(001)-oriented ferroelectric PbTiO3 film (P4mm) sandwiched between short-circuited rhodium-terminated RhAl(001) electrodes, 17 cation planes thick, ending in PbO, CsCl-type RhAl strained to fit the film, abrupt single-domain model, at the interface that the polarization points toward
functional: r2SCAN+rVV10
remark: not checked against measurements; the electrode is strained by up to 7.8%
areal density of contacts between lead in the film and rhodium in the electrode: 6.6 per nm²
shortest distance from a film lead atom to an electrode rhodium atom: 2.63 Å
average Pb(film)–Rh(electrode) contact distance: 2.63 Å